Calculated properties

Task: estimate the r2SCAN with HSE06 band edges + a polaron self-interaction correction result for Sn on P's site in GaAl3P4 (space group P-43m) (an ordered alloy) (remark: may be too deep; a charge may not be stable; this method missed its lab check).
Answer: acceptor level (0/1−) above Ev 1.13 eV and acceptor level (0/1−) below Ec 1.18 eV

Task: estimate the r2SCAN+rVV10 + spin-orbit coupling result for Ti on the Mo sublattice in 2D Janus MoSSe (2H, free-standing monolayer) (remark: such values missed their lab check).
Answer: donor level (1+/0) above Ev -0.19 eV, donor level (1+/0) below Ec 1.79 eV, ε(+1/0) vs. vacuum -6.01 eV, acceptor level (0/1−) above Ev 0.64 eV, acceptor level (0/1−) below Ec 0.95 eV and ε(0/-1) vs. vacuum -5.17 eV

Q: What does r2SCAN give for S_Si-V_Si in Si (in its lowest form at each charge) (remark: the spin is unsure)?
A: The donor level (1+/0) above Ev is 0.38 eV, the rate of change with pressure of ET − EV for the (+1/0) level is -47 meV/GPa and the ∂(E_CBM − ε(+1/0))/∂P is 30 meV/GPa.

Q: What does r2SCAN+rVV10 give for an adatom of Co on free-standing monolayer 1T-HfS2 (remark: depends on the cell's size; such values missed their lab check)?
A: The acceptor level (0/1−) above Ev is 1.67 eV, the acceptor level (0/1−) below Ec is -0.05 eV and the ε(0/-1) vs. vacuum is -5.03 eV.

Task: estimate the HSE06 result for vanadium on Sn's site in free-standing monolayer 1T-SnS2 (remark: such values missed their lab check).
Answer: donor level (1+/0) above Ev 1.08 eV, donor level (1+/0) below Ec 1.44 eV, ε(+1/0) vs. vacuum -6.36 eV, acceptor level (0/1−) above Ev 1.10 eV, acceptor level (0/1−) below Ec 1.42 eV and ε(0/-1) vs. vacuum -6.34 eV

Q: What does HSE06 give for the V_O defect in ceria (CeO2) (space group Fm-3m, #225) (net spin 0 μB at charge +2 and 1 μB at charge +1)?
A: The double donor level (2+/1+) above Ev is 2.94 eV and the double donor level (2+/1+) below Ec is 0.69 eV.

Q: What does HSE06 give for an adatom of Mg on free-standing monolayer 2H-MoSe2 (remark: such values missed their lab check)?
A: The double donor level (2+/1+) above Ev is -0.42 eV, the double donor level (2+/1+) below Ec is 2.40 eV, the ε(+2/+1) vs. vacuum is -6.14 eV, the donor level (1+/0) above Ev is 0.97 eV, the donor level (1+/0) below Ec is 1.01 eV and the ε(+1/0) vs. vacuum is -4.75 eV.

Q: What does HSE06 give for Nb on Zn's site in zinc-blende ZnS (space group F-43m) (remark: less sure for a partly filled d or f shell; the host's gap may be too narrow)?
A: The double donor level (2+/1+) above Ev is 0.74 eV, the double donor level (2+/1+) below Ec is 2.64 eV, the donor level (1+/0) above Ev is 2.71 eV and the donor level (1+/0) below Ec is 0.67 eV.

Q: What does HSE06 give for interstitial Mo in monoclinic HfO2 (space group P21/c) (remark: a lower state may be missing; less sure for a partly filled d or f shell; the host's gap may be too narrow; this method missed its lab check)?
A: The double acceptor level (1−/2−) above Ev is 5.40 eV and the double acceptor level (1−/2−) below Ec is 0.33 eV.

Task: estimate the r2SCAN result for Ga_As-Zn_Ga in GaAs (in its lowest form at each charge) (remark: the spin is unsure; one charge would lose its carrier to a band).
Answer: donor level (1+/0) above Ev -0.04 eV, rate of change with pressure of ET − EV for the (+1/0) level -6 meV/GPa and ∂(E_CBM − ε(+1/0))/∂P 117 meV/GPa

Q: What does DD-r2SCAN give for C on Si's site next to a vacancy of O in α-quartz SiO2 (space group P3221) (net spin 0 μB at charge 0 and 1 μB at charge -1, in a metastable form at charge 0) (remark: it has rearranged away from the named sites)?
A: The acceptor level (0/1−) above Ev is 6.78 eV and the acceptor level (0/1−) below Ec is 3.80 eV.

Q: What does DD-r2SCAN give for Sc_Al-Zr_Al in AlN (in its lowest form at each charge) (remark: its two charges lie on unlike sites or axes; not checked against measurements)?
A: The acceptor level (0/1−) above Ev is 5.34 eV, the rate of change with pressure of ET − EV for the (0/-1) level is 2 meV/GPa and the ∂(E_CBM − ε(0/-1))/∂P is 41 meV/GPa.

Q: What does r2SCAN give for B_Si-O_N in Si2N2O (space group Cmc2_1, #36) (in its lowest form at each charge) (remark: the pair may not be bound; not checked against measurements)?
A: The transition level (0/2−) above Ev is 5.07 eV, the rate of change with pressure of ET − EV for the (0/-2) level is 30 meV/GPa and the ∂(E_CBM − ε(0/-2))/∂P is 37 meV/GPa.

Q: What does HSE06 give for Ge_Si-V_C in 4H-SiC (space group P6_3mc, #186) (in its lowest form at each charge) (remark: not checked against measurements)?
A: The double donor level (2+/1+) above Ev is 1.68 eV, the rate of change with pressure of ET − EV for the (+2/+1) level is -5 meV/GPa and the ∂(E_CBM − ε(+2/+1))/∂P is 7 meV/GPa.

Task: estimate the HSE06 result for the N_O defect in WO3 (space group P2_1/c, #14) (on the 4e site with 2 W neighbours at a mean 1.97 Å) (remark: a charge may not be stable; an unsure finite-size correction; the carriers may be the host's own; the host's gap is unsure; not checked against measurements).
Answer: transition level (7+/6+) above Ev 0.02 eV and transition level (7+/6+) below Ec 3.14 eV

Task: estimate the r2SCAN result for Hf_Al-Mg_Al in θ-Al2O3 (space group C2/m, #12) (in its lowest form at each charge) (remark: its two charges lie on unlike sites or axes; not checked against measurements).
Answer: acceptor level (0/1−) above Ev 5.26 eV, rate of change with pressure of ET − EV for the (0/-1) level 8 meV/GPa and ∂(E_CBM − ε(0/-1))/∂P 37 meV/GPa

Q: What does DD-r2SCAN give for interstitial N in monoclinic ZrO2 (space group P21/c) (net spin 1 μB at charge -2 and 0 μB at charge -3) (remark: one charge is never the lowest (negative U))?
A: The triple acceptor level (2−/3−) above Ev is 3.36 eV and the triple acceptor level (2−/3−) below Ec is 2.65 eV.

Q: What does HSE06 give for the W_Al defect in Al8SbAs7 (space group F-43m, #216) (an ordered alloy, on the 16e site with 3 As + 1 Sb neighbours at a mean 2.49 Å) (remark: spin-orbit coupling matters here, and is left out; less sure for a partly filled d or f shell)?
A: The donor level (1+/0) above Ev is 1.17 eV and the donor level (1+/0) below Ec is 0.50 eV.

Task: estimate the r2SCAN result for Hf_Y-Si_Y in bixbyite Y2O3 (in its lowest form at each charge) (remark: the pair may not be bound; its two charges lie on unlike sites or axes; not checked against measurements).
Answer: transition level (2+/0) above Ev 3.60 eV, rate of change with pressure of ET − EV for the (+2/0) level 29 meV/GPa and ∂(E_CBM − ε(+2/0))/∂P -2 meV/GPa

Q: What does HSE06 give for the Ti_Hf defect in zircon-type HfSiO4 (net spin 0 μB at charge 0 and 1 μB at charge -1)?
A: The acceptor level (0/1−) above Ev is 3.78 eV and the acceptor level (0/1−) below Ec is 3.46 eV.

Task: estimate the HSE06 result for the Ta_i defect in ZrSiO4 (space group I4_1/amd, #141) (remark: a lower state may be missing; spin-orbit coupling matters here, and is left out; less sure for a partly filled d or f shell; a charge may not be stable; the host's gap may be too narrow; this method missed its lab check).
Answer: transition level (4+/3+) above Ev 2.92 eV and transition level (4+/3+) below Ec 3.54 eV

Q: What does DD-r2SCAN give for the Re_In defect in InP (in its lowest form at each charge)?
A: The donor level (1+/0) above Ev is 0.59 eV, the rate of change with pressure of ET − EV for the (+1/0) level is -19 meV/GPa and the ∂(E_CBM − ε(+1/0))/∂P is 106 meV/GPa.

Q: What does r2SCAN+rVV10 with HSE06 band edges give for the H_Se defect in MgZnSe2 (space group P-4m2, #115) (an ordered alloy) (remark: the host's gap may be too narrow; this method missed its lab check)?
A: The transition level (1+/1−) above Ev is 2.41 eV and the transition level (1+/1−) below Ec is 0.53 eV.

Q: What does DD-PBE0 on r2SCAN geometries give for a single interstitial Fe atom in a-HfO2 (mean over cells' lowest sites) (remark: not checked against measurements; a learned potential made the glass; charge or spin leaves the guest in some cells; this method may prefer other sites)?
A: The donor level (1+/0) above Ev is 4.68 eV and the acceptor level (0/1−) above Ev is 5.04 eV.

Task: estimate the HSE06 result for Ti on the W sublattice in 2D Janus WSSe (2H, free-standing monolayer) (remark: depends on the cell's size; such values missed their lab check).
Answer: donor level (1+/0) above Ev -0.05 eV, donor level (1+/0) below Ec 2.29 eV and ε(+1/0) vs. vacuum -5.87 eV

Task: estimate the HSE06 result for interstitial N in Ga3AlP4 (space group P-43m) (an ordered alloy) (remark: a lower state may be missing; this method missed its lab check).
Answer: acceptor level (0/1−) above Ev 1.26 eV and acceptor level (0/1−) below Ec 1.03 eV

Task: estimate the r2SCAN result for Bi on Sn's site in rutile SnO2 (space group P42/mnm) (net spin 1 μB at charge 0 and 0 μB at charge -1) (remark: this method missed its lab check).
Answer: acceptor level (0/1−) above Ev 1.72 eV and acceptor level (0/1−) below Ec 0.06 eV

Q: What does r2SCAN give for N_O-Ga_i in beta-Ga2O3 (in its lowest form at each charge) (remark: its two charges lie on unlike sites or axes; one charge would lose its carrier to a band; not checked against measurements)?
A: The transition level (2+/0) above Ev is 3.21 eV, the rate of change with pressure of ET − EV for the (+2/0) level is 16 meV/GPa and the ∂(E_CBM − ε(+2/0))/∂P is 30 meV/GPa.

Task: estimate the DD-RSH-CAM result for the Ta_Al defect in InAl3As4 (space group P-43m, #215) (an ordered alloy) (remark: spin-orbit coupling matters here, and is left out; less sure for a partly filled d or f shell).
Answer: double donor level (2+/1+) above Ev 0.38 eV, double donor level (2+/1+) below Ec 1.87 eV, donor level (1+/0) above Ev 1.04 eV and donor level (1+/0) below Ec 1.22 eV

Q: What does HISS give for Fe on La's site in hexagonal La2O3 (space group P-3m1) (net spin 5 μB at charge 0 and 4 μB at charge -1) (remark: this method missed its lab check)?
A: The acceptor level (0/1−) above Ev is 3.40 eV and the acceptor level (0/1−) below Ec is 2.49 eV.

Q: What does HSE06 give for interstitial W in luzonite Ga3AlAs4 (space group P-43m) (an ordered alloy) (remark: a lower state may be missing; spin-orbit coupling matters here, and is left out; less sure for a partly filled d or f shell; a charge may not be stable; this method missed its lab check)?
A: The triple donor level (3+/2+) above Ev is 0.00 eV and the triple donor level (3+/2+) below Ec is 1.67 eV.

Task: estimate the G₀W₀@r2SCAN + r2SCAN relaxation energies result for the Ir_Sc defect in ScAl7N8 (space group Cm, #8) (an ordered alloy) (remark: spin-orbit coupling matters here, and is left out; less sure for a partly filled d or f shell; the host's gap may be too narrow; not converged with the cell's size; not checked against measurements).
Answer: double donor level (2+/1+) above Ev 2.06 eV